Calculations on PuCePBr₂ (P3m1, no. 156) with r2SCAN+rVV10 yield an absorption of a small sphere in water (400 to 700 nm) of 11 μm²/μm³ and an absorption of a small sphere in water (700 to 1350 nm) of 13 μm²/μm³.